Computed values

Tc2N (space group P63/mmc), gap: HSE06, wavelength: 365, period: 100, width: 30, height: 150
functional: Meep, on PBEsol
wire-grid polarizer extinction ratio at 365 nm: 43.7 dB
TM transmittance of the wire-grid polarizer at 365 nm: 63 %

tetragonal magnesium mercury zinc selenide MgHgZn<sub>2</sub>Se<sub>4</sub> (space group No. 121), temperature: 300
functional: HSE06
κ<sub>L</sub> along c at room temperature (HSE06, phonon BTE): 3.03 W m⁻¹ K⁻¹